{"formula": "AlPd3(101) surface", "sg": "I4/mcm", "case": "d_slab = 8.9 Å", "xc": "HSE06 hybrid DFT", "electron work function [eV]": 4.71}
{"formula": "O5Rb4Rh", "sg": "I4", "case": "F(O) (site 1 of 2), 1/15 substitution", "xc": "DFT (PBEsol)", "remark": "doubtful: the moment doesn't fit the electron count, so bands are partly filled on this k-mesh", "calculated largest gap near EF [eV]": 0.459, "calculated E_LUMO − E_HOMO [eV]": 0.000}
{"formula": "InNb2Rh2Sb", "sg": "I-42d", "case": "neutral Rh(In), 24 atoms per supercell, pure elements as reference", "xc": "SOGGA", "remark": "doubtful: it includes the strain energy of another functional's geometry", "ΔEf [eV]": 2.97}
{"formula": "HfTa2Se6", "sg": "C2/m", "xc": "r2SCAN meta-GGA", "remark": "doubtful: it includes the strain energy of another functional's geometry", "formation enthalpy [eV atom⁻¹]": -1.09}
{"formula": "CoNiPtSi3", "sg": "R3m", "case": "neutral Vac(Pt), 24-atom simulation cell", "xc": "HSE12s", "N(E) within ~0.4 eV of EF [states/eV per atom]": 0.365}
{"formula": "Ca2PdAl3", "sg": "P63/mmc", "case": "Na substituting for Ca, 1 in 12", "xc": "HSE06 hybrid DFT", "N(E) within ~0.4 eV of EF [states/eV per atom]": 0.334}
{"formula": "Sr4Hf3ZrO12", "sg": "P-1", "case": "As substituting for O (site 6 of 6), 1 in 24", "xc": "DFT (PBEsol)", "total magnetic moment per cell [μ_B]": 1, "maximum spin magnetic moment on a single atom [μ_B]": 0.400}
{"formula": "GeIn2P4Sn", "sg": "Fmm2", "xc": "HISS", "N(E) within ~0.4 eV of EF [states/eV per atom]": 0.067}
{"formula": "C2Co3Cr4Ir", "sg": "Cm", "xc": "r2SCAN meta-GGA", "remark": "doubtful: it includes the strain energy of another functional's geometry", "formation enthalpy [eV atom⁻¹]": 0.19}
{"formula": "CsRbSeTe", "sg": "P3m1", "case": "neutral Vac(Se), 36 atoms per supercell, pure elements as reference", "xc": "HSE06 hybrid DFT", "remark": "doubtful: it includes the strain energy of another functional's geometry", "ΔEf [eV]": 0.78}
{"formula": "Pt4Rh", "case": "film, in (110) orientation,, parent-cubic {210} orientation, with a thickness of about 9 Å", "xc": "DFT-LDA", "N(E) within ~0.2 eV of EF [states/eV per atom]": 1.728}
{"formula": "CsCl-type RhIn", "sg": "Pm-3m", "case": "Cd substituting for Rh, 1 in 16", "xc": "DFT-LDA", "ΔE_sub [eV]": 1.91}